First-principles data

According to PET-OMat-S (machine-learned potential), the (101̄0) Ta₄Nb₅ surface (P3̄m1) (8.0 Å film) has a γ_surf of 2.23 J m⁻².

According to r2SCAN meta-GGA, the (001) surface of Ca3InN3 (Cmcm) (5.0 Å film) has a γ_surf of 0.66 J m⁻².

At the r2SCAN meta-GGA level, the (110) surface of BaCa2Au2 (Cmc21) (8.3 Å film) shows a γ_surf of 0.65 J m⁻².

At the PET-OMat-S (machine-learned potential) level, the (100) ordered Cd₀.₈Hg₀.₂S₀.₂Se₀.₈ surface (Imm2) (8.6 Å film) shows a γ_surf of 0.24 J m⁻².

According to HSE06 hybrid DFT, the (11-20) surface of VCo2Si3 (R3m) (7.5 Å film) (remark: doubtful: it includes the strain energy of another functional's geometry) has a γ_surf of 2.31 J m⁻².

According to HSE06 hybrid DFT, the (001) RhPt₂Bi₄ surface (C2/m) (18.2 Å film) (remark: doubtful: it includes the strain energy of another functional's geometry) has a γ_surf of 1.03 J m⁻².

At the PET-OMat-S (machine-learned potential) level, the (110) ordered CoNiGe₀.₅Si₁.₅ surface (Fmm2) (6.6 Å film) shows a γ_surf of 1.06 J m⁻².

According to rev-vdW-DF2, the (101) SrCu₄Sn₂ surface (I4/mcm) (8.4 Å film) (remark: doubtful: it includes the strain energy of another functional's geometry) has a γ_surf of 0.93 J m⁻².

According to HSE06 hybrid DFT, the (001) V₂CuGa surface (P2₁/m) (8.3 Å film) (remark: doubtful: it includes the strain energy of another functional's geometry) has a γ_surf of 1.33 J m⁻².

At the r2SCAN meta-GGA level, the (0001) PdAg₃ surface (P6₃/mmc) (11.6 Å film) shows a γ_surf of 1.03 J m⁻².

At the HISS level, the (100) YNbSi surface (I4/mmm) (5.9 Å film) (remark: doubtful: it includes the strain energy of another functional's geometry) shows a γ_surf of 1.99 J m⁻².

At the HSE06 hybrid DFT level, the (010) surface of Ca6AgGa5 (Cmmm) (15.3 Å film) (remark: doubtful: it includes the strain energy of another functional's geometry) shows a γ_surf of 0.69 J m⁻².

At the r2SCAN+SOC level, the (110) surface of Ru4RhAl5 (P4/mmm) (8.4 Å film) (remark: doubtful: it includes the strain energy of another functional's geometry) shows a γ_surf of 2.40 J m⁻².

At the DFT (PBEsol) level, the (010) Ag₄Al₅ surface (P1̄) (8.5 Å film) shows a γ_surf of 1.04 J m⁻².

According to PBEsol+D3(BJ), the (110) zinc-blende aluminum arsenide surface (F4̄3m) (4.0 Å film) (remark: doubtful: it includes the strain energy of another functional's geometry) has a γ_surf of 0.90 J m⁻².

At the HSE06 hybrid DFT level, the (110) MgY₂Sc surface (P4mm) (9.9 Å film) (remark: doubtful: it includes the strain energy of another functional's geometry) shows a γ_surf of 0.97 J m⁻².

At the DFT (PBEsol) level, the (110) Cr₄Al surface (I4/m) (9.0 Å film) shows a γ_surf of 3.73 J m⁻².

At the PET-MAD-S 1.6 (machine-learned potential) level, the (100) Ag₂CdGeS₄ surface (I4̄2m) (8.4 Å film) shows a γ_surf of 0.74 J m⁻².

According to HSE06 hybrid DFT, the (101) Zr₂Ta₂Rh surface (I4/mmm) (6.5 Å film) (remark: doubtful: it includes the strain energy of another functional's geometry) has a γ_surf of 2.25 J m⁻².

According to PET-OMAD-S (machine-learned potential), the (100) Zr₂Sb surface (I4/mmm) (10.2 Å film) has a γ_surf of 1.57 J m⁻².

At the SevenNet-l3i5 (machine-learned potential) level, the (101̄0) Sc₂ZrO surface (P6₃/mmc) (8.2 Å film) shows a γ_surf of 0.58 J m⁻².

At the DFT (PBEsol) level, the (010) BeZnS₂ surface (Cm) (7.2 Å film) shows a γ_surf of 0.58 J m⁻².

According to mBEEF, the (0001) Pt₂Te surface (P6₃/mmc) (13.0 Å film) (remark: doubtful: it includes the strain energy of another functional's geometry) has a γ_surf of 1.90 J m⁻².

According to MACE-MPA-0 (machine-learned potential), the (112̄0) surface plane of iridium trioxide (IrO₃) (R3̄c) (7.2 Å film) has a γ_surf of 0.40 J m⁻².